According to r2SCAN on r2SCAN+rVV10 geometries, a C atom (bonded to 2 N, and to Si of the surface) of intact adsorbed 1,3-dimethylimidazol-2-ylidene on a-SiO₂ (4.1 Si-CH₃/nm²) (adsorption density 0.69 nm⁻²) (remark: one small patch, and a learned potential made the glass) has a Bader charge of C (ground state) of 0.62 e, a Bader charge of C (with the core hole, counting its charge) of -0.22 e and an adsorbate's gain of Bader electrons with the core hole (which overstates the charge transfer) of 0.19.